DFT results

Q: What does r2SCAN with a full core hole give for an O atom (neighbours Ga at 1.86 Å (which has 4 O), Ga at 1.87 Å (4 O), Zn at 1.96 Å (4 O)) in a-GaZnO (Ga:Zn = 1:1) (non-defective cell, melt-quench realization 1, spectrum broadened by 1 eV, photon energies calibrated using the experimental ZnO peak) (remark: such values missed their lab check; a learned potential made the glass)?
A: The onset energy of the oxygen K-edge NEXAFS spectrum at the 0.25 Mb level is 532.59 eV, the normalized first moment of the O K-edge XAS spectrum over 528–548 eV is 538.54 eV, the E_peak (O K-edge XAS, peak 1 of 2) is 534.5 eV and the O K-edge NEXAFS peak energy (2nd peak out of 2) is 538.1 eV.